Calculated properties

Q: What does r2SCAN+rVV10 give for RbNpS3 (Pm-3m)?
A: The Rb 4p-band center vs. EF (occupied states) is -10.36 eV and the Np 5f-band center vs. EF (occupied states) is -1.28 eV.

Q: What does DFT (r2SCAN) give for hexagonal IrAl3 (#194)?
A: The Vzz at the Ir nucleus is 10.9 ×10²¹ V/m², the ηQ(Ir) is 0.00, the modulus of the iridium nuclear quadrupole coupling e²Qq/h is 215 MHz and the Ir NQR frequency ν_NQR (highest line) is 107 MHz.

Task: estimate the r2SCAN + spin-orbit coupling result for K2CuVS4 (Fddd) (remark: The undoped crystal's own electrons and holes change the coefficient by 10 μV/K or more up to 10¹⁸ per cm³ at 900 K, and the second set's often at heavier doping and lower temperature too. Those values hang on the gap, and on giving electrons and holes the same relaxation time. r2SCAN usually makes a gap too narrow. HSE06 gives these bands a gap of 2.29 eV).
Answer: Seebeck coefficient along a at zero doping and T = 600 K 556 μV/K and b-axis Seebeck coefficient αb (undoped, T = 600 K) -293 μV/K

Q: What does r2SCAN+rVV10 give for rhombohedral Cs12PaO7 (#148)?
A: The magnetization M is 0.00 μB per atom.

Q: What does DFT (r2SCAN) give for Ca2RuIrSi2 (P-4m2)?
A: The modulus of the ruthenium nuclear quadrupole coupling e²Qq/h is 61.0 MHz, the Ru NQR frequency ν_NQR (highest line) is 18.3 MHz, the Vzz at the Ir nucleus is 21.1 ×10²¹ V/m², the ηQ(Ir) is 0.00, the modulus of the iridium nuclear quadrupole coupling e²Qq/h is 416 MHz and the Ir NQR frequency ν_NQR (highest line) is 208 MHz.

Task: estimate the DFT (r2SCAN) result for orthorhombic Y3Al2Si2 (#71).
Answer: magnetization M 0.00 μB per atom

Q: What does DFT (r2SCAN) give for CsNiHfS3 (Cmcm)?
A: The density of states at the Fermi level is 0.14 per eV per atom and the Sommerfeld parameter γ from the bare DOS at EF is 2.04 mJ/(mol K²).

Task: estimate the r2SCAN + spin-orbit coupling result for hexagonal HfS2 (#194) (remark: The undoped crystal's own electrons and holes change the coefficient by 10 μV/K or more up to 10¹⁸ per cm³ at 900 K, and the second set's often at heavier doping and lower temperature too. Those values hang on the gap, and on giving electrons and holes the same relaxation time. r2SCAN usually makes a gap too narrow. HSE06 gives these bands a gap of 1.82 eV).
Answer: σa/τ (undoped, 600 K) 4e-05 ×10¹⁸ per Ω m s and σc/τ (undoped, 600 K) 3.8e-05 ×10¹⁸ per Ω m s

Q: What does HSE06 + spin-orbit coupling give for hole carriers in monoclinic V2MoO8 (#12)?
A: The Seebeck coefficient at 600 K and a carrier concentration of 1e+18 cm⁻³ is 721 μV/K, the Seebeck coefficient at 600 K and a carrier concentration of 1e+19 cm⁻³ is 583 μV/K, the Seebeck coefficient at 600 K and a carrier concentration of 1e+20 cm⁻³ is 386 μV/K and the Seebeck coefficient at 600 K and a carrier concentration of 1e+21 cm⁻³ is 194 μV/K.

Task: estimate the r2SCAN shifted to the HSE06 gap result for monoclinic Sr2AgWO6 (#12).
Answer: α_dir(589 nm) 75 per μm

Q: What does r2SCAN+rVV10 with HSE06 band edges give for PbBi2Te4 on BiTeBr (remark: unreliable, as it has next to no gap)?
A: The band offset CBM(PbBi2Te4) − CBM(BiTeBr) is 0.554 eV.

Task: estimate the r2SCAN + spin-orbit coupling result for γ-InSe (#160) (remark: The undoped crystal's own electrons and holes change the coefficient by 10 μV/K or more up to 10¹⁸ per cm³ at 900 K, and the second set's often at heavier doping and lower temperature too. Those values hang on the gap, and on giving electrons and holes the same relaxation time. r2SCAN usually makes a gap too narrow. HSE06 gives these bands a gap of 1.13 eV).
Answer: undoped c-axis Seebeck coefficient at 900 K -9 μV/K